{"formula": "NaK2SbSeS3", "sg": "Cm", "xc": "r2SCAN+rVV10", "ΔHf [eV/atom]": -1.02}
{"formula": "LaK2SbS4", "sg": "C2", "case": "spin polarization neglected", "xc": "r2SCAN+rVV10", "ΔHf [eV/atom]": -1.49}
{"formula": "IrRhGd2B4", "sg": "P21/m", "xc": "r2SCAN+rVV10", "ΔHf [eV/atom]": -0.75}
{"formula": "Cs2RuOs(CN)6", "sg": "Fm-3m", "xc": "r2SCAN+rVV10", "ΔHf [eV/atom]": -0.26}
{"formula": "Y3N2", "sg": "R-3m", "xc": "r2SCAN+D4", "ΔHf [eV/atom]": -1.59}
{"formula": "BC20BrF14", "sg": "P-1", "xc": "r2SCAN+D4", "ΔHf [eV/atom]": -0.69}
{"formula": "Ta3C2", "sg": "R-3m", "xc": "r2SCAN+rVV10", "ΔHf [eV/atom]": -0.73}
{"formula": "In3Au2K", "sg": "P6/mmm", "xc": "DFT-PBEsol", "ΔHf [eV/atom]": -0.20}
{"formula": "SnLi3Ge2", "sg": "Cmcm", "xc": "rev-vdW-DF2", "ΔHf [eV/atom]": -0.26}
{"formula": "SbAsS3", "sg": "Pnma", "xc": "r2SCAN+rVV10", "ΔHf [eV/atom]": -0.21}
{"formula": "TlBiSe2", "sg": "Fd-3m", "xc": "r2SCAN+rVV10", "ΔHf [eV/atom]": -0.49}
{"formula": "W3V2O12", "sg": "Pbcn", "xc": "r2SCAN+U", "ΔHf [eV/atom]": -2.27}